Simulation summary

pristine C54-TiSi2(001), reaction Mo(NMe2)4 → Mo(NMe2)3* + NMe2* (Mo(NMe2)4 = tetrakis(dimethylamido)molybdenum), 1.57 nm² cell, gas at 10 Pa / transition-state theory on rev-vdW-DF2//r2SCAN+rVV10 (remark: this method missed its lab check on sticking probabilities; a structure isn't fully relaxed; its electronic state is in doubt; other bonds change too; the product can fall back, so it assumes a further step that takes 1 s; the slab has a lower form; with estimated vibrations) / log10 of the net turnover frequency in s⁻¹ at 150 °C, neglecting competing reactions: -4.8 / log10 of the net turnover frequency in s⁻¹ at 250 °C, neglecting competing reactions: -4.1 / log10 of the net turnover frequency in s⁻¹ at 350 °C, neglecting competing reactions: -3.6 / log10 of the net turnover frequency in s⁻¹ at 450 °C, neglecting competing reactions: -3.3
atomic Br adsorbed on Hf/N-terminated HfN(100) / RPBE//rev-vdW-DF2 (remark: the same calculation in rev-vdW-DF2 missed its lab check on binding energies; the program warned about an electronic state) / harmonic ΔG_ads at 200 °C, 10 Pa: -2.97 eV / harmonic ΔG_ads at 300 °C, 10 Pa: -2.77 eV / harmonic ΔG_ads at 400 °C, 10 Pa: -2.57 eV
low-density amorphous structure of InGaZnO4 at 5.24 grams per cubic centimetre, Zn atom (with a share of the trapped electrons; neighbours O at 1.94 and 1.99 Å; nearest metal Ga at 2.46 Å; 3.83 Å from the defect) at interstitial H (charge -1; as a hydroxyl; nearest metals Zn at 2.7 Å, In at 2.7 Å, Ga at 3.0 Å, Ga at 3.1 Å and In at 3.2 Å) / DFT (r2SCAN) (remark: not checked against measurements; a learned potential made the glass; metals trap two of the electrons, and in HSE06 such forms are almost never as stable as charge +1; includes a lasting rearrangement of the glass; without the cell's charged background, about 0.2 eV higher per unit of positive charge; with the core hole its sign may differ) / initial-state Zn 1s core-level binding energy shift relative to the Zn average in the defect-free film: 1.36 eV / initial-state Zn 1s core-level binding energy shift relative to the same atom in the defect-free structure: 0.70 eV
free-standing (110) film of 16 cation layers cut from zinc blende (F-43m) GaN, indexed on a 4.5 × 4.5 × 4.5 Å cell, bare / r2SCAN+rVV10 (remark: not checked against measurements; the k-mesh can miss a band edge) / IP (average of both sides): 5.98 eV / electron affinity averaged over both surfaces: 4.06 eV / calculated Eg (counting any surface states): 1.9 eV
MoP (P-6m2), freestanding (10-10) thin film (t = 0.84 nm), 6 atomic layers, unlike faces with the top one P-terminated, 300 K, current along [0001], by projection on atomic spheres / DFT (r2SCAN) / proportion of the total ballistic conductance G_bal in atomic plane 1 from the top (a plane of phosphorus): 3.8 % / proportion of the total ballistic conductance G_bal in atomic plane 2 from the top (a plane of molybdenum): 33.8 % / proportion of the total ballistic conductance G_bal in atomic plane 3 from the top (a plane of phosphorus): 2.0 % / proportion of the total ballistic conductance G_bal in atomic plane 4 from the top (a plane of molybdenum): 17.5 % / proportion of the total ballistic conductance G_bal in atomic plane 5 from the top (a plane of phosphorus): 2.1 % / proportion of the total ballistic conductance G_bal in atomic plane 6 from the top (a plane of molybdenum): 40.8 %
Ta(NtBu)(NEt2)3 adsorbed on bare Cu2O(111), coverage 0.81 per nm², intact / HSE06-D3//r2SCAN+rVV10 (remark: not checked against measurements; the surface is metastable, as it has a lower form) / adsorption energy, defined as E(adsorbate/surface) − E(surface) − E(free adsorbate): -3.23 eV
aq. reaction forming Zr(OH)3(OOH) plus Si(OH)4 from H2O2 plus Zr(OH)3(OSi(OH)3), undissociated molecules at 1 mol/L in pure water, no explicit solvent / r2SCAN-D4/SMD//B3LYP-D4 (remark: checked against only a few measurements) / free-energy change ΔG from reactants to products at 25 °C: 2.1 kJ mol⁻¹
diamond cubic Si (Fd-3m), substitutional Pt (Pt_Si), charge -1, spin 1/2, about C1 symmetry, nucleus: Si with 4 Si at 2.35 to 2.38 Å, 3.76 Å from the atom with the most spin / hybrid DFT (HSE06) (remark: not the lowest state that a search found; the ground state is unsure) / N↑ − N↓ in the atom's Voronoi cell: 0.026 electrons / l = 0 projected spin population in the atom's PAW sphere: 0.003 electrons / l = 1 component of the spin population in the atom's PAW sphere: 0.009 electrons / d-projected spin magnetization within the atom's PAW sphere: 0.001 electrons
α-Al2O3, Ni atom occupying an Al lattice site (Ni_Al), charge +1 / hybrid DFT (HSE06) / Ni-O bond length (3 nearest O atoms): 1.87 Å / Ni–O stretching force constant for the 3 nearest O neighbors: 8.9 eV/Å² / d(Ni–O) for the 4th–6th nearest O atoms: 1.88 Å / Ni–O stretching force constant for the 4th to 6th nearest O atoms: 8.0 eV/Å²
amorphous TiO2 with 4.1 OH per nm², reaction O-H* + Ru(tmm)(CO)3 → O-Ru(CO)3(tmm·H)* (Ru(tmm)(CO)3 = tricarbonyl(trimethylenemethane)ruthenium) at a full inhibitor layer of (dimethylamino)trimethylsilane (bound by SiMe3(NMe2) + H* → SiC3H9* + C2H7N; 3.4 per nm²), less one molecule per cell,, 1.46 nm² cell / ωB97M-V//r2SCAN+rVV10 (remark: not checked against measurements; one patch of a glass that a learned potential made) / ETS − E(separated reactants): 0.29 eV / transition-state energy relative to the adsorbed state: 0.94 eV / ΔE, separated reactants → adsorbed products: -0.96 eV
gaseous ZnMe(NHEt) / PBE0-D3(BJ) / Zn-L bond length (L bound through C): 1.911 Å / Zn-L bond length (L bound through N): 1.805 Å / IAO charge on the central Zn: 1.25 e / atoms-in-molecules (AIM) charge of the central Zn atom: 0.93 e
t-Hf0.5Zr0.5O2 (space group P42/nmc) co-doped with 6.25% Y and 3.12% Ge on cation sites plus 1.56% compensating V_O per O site, stress-free, one quasi-random Zr15Hf14Y2GeO63 cell / DFT-PBEsol (remark: not checked against measurements) / shortest lattice parameter of the pseudocubic cell: 5.077 Å / middle pseudocubic lattice parameter: 5.077 Å / length of the longest pseudocubic cell edge: 5.142 Å
substitutional Ni at the Al site 4.3 Å below the Al/Rh-terminated RhAl(110) surface / RPBE on rescaled rev-vdW-DF2 geometries (remark: the same calculation in rev-vdW-DF2 missed its lab check on pure metals) / formation energy of substitutional Ni with respect to elemental solid Al and ferromagnetic bulk Ni: 2.10 eV
SiMe4 adsorbed on bare Ni(111), coverage 1.20 per nm², intact / r2SCAN+rVV10 / surface deformation energy: 0.00 eV / ΔE_def of the adsorbate: 0.01 eV / interaction energy between the deformed adsorbate and the deformed surface: -0.52 eV / non-local dispersion part of the adsorption energy: -0.38 eV
wurtzite BeO (P6_3mc), F atom occupying an O lattice site (F_O), charge +1 / r2SCAN + T-matrix (remark: not checked against measurements; the defect's scattering is probably a little low; a weak resonance can come from the cell's size) / ν_res for phonon scattering: 7.0 THz
Au–Br bond in gas-phase AuBr / r2SCAN-D4//ωB97X-D3(BJ) (remark: not checked against measurements; includes a large, rough spin-orbit shift) / bond dissociation energy at 0 K: 2.74 eV